Computed values

SevenNet-0 (machine-learned potential) run on HfZr2TiN4 (P4mm), niobium dopant on a zirconium site (Nb_{Zr}) (site 1 of 2), 1 out of 8 finished: substitutional energy = 1.2 eV
PBEsol+DMFT run on LaNbPO (P4/nmm), (100) slab, film thickness 8.0 Å finished: largest paramagnetic-state d-shell local moment at long times = 0.393 μB, highest instantaneous on-site magnetic moment of the d electrons = 1.752 μB, quasiparticle mass renormalisation = 1.264